DFT results

When W2Al2S5O3 (space group Imm2) is calculated with vdW-DF3-opt2, the mean atomic volume is 15 Å³/atom. We ran SevenNet-0 (machine-learned potential) on Ba₂Cd₂O₂SeTe (space group P3m1) and found that its polycrystalline shear modulus in the Voigt-Reuss-Hill approximation is 16.60 GPa, its polycrystalline Young's modulus (Hill) is 44.52 GPa, its elastic stiffness coefficient c11 is 73.86 GPa, its elastic stiffness coefficient c12 is 40.15 GPa, its elastic stiffness coefficient c13 is 34.06 GPa and its elastic stiffness coefficient c33 is 59.35 GPa. We ran hybrid DFT (HSE06) on Ga₃AlN₂Sb₂ (space group Cmm2) and found that its electronic DOS in a window of about ±0.2 eV centered on the Fermi energy is 0.195 states/eV per atom. We ran hybrid DFT (HSE06) on CsAuHgTe₂ (space group Cmme) and found that its lowest ω_opt(Γ) (< 0 if imaginary) is 23.90 1/cm.